First-principles data

* O vacancy plus 2 extra H atoms near the interface between (001)-oriented bixbyite In₂O₃ and an amorphous Al₂O₃ overlayer, 0.0 Å into the bixbyite In2O3 from interface 1: HISS (remark: one site in one model; one charge is only metastable; the same calculation in HSE06 missed its lab check) transition level above valence band of bixbyite In2O3 (+2/0) 3.65 eV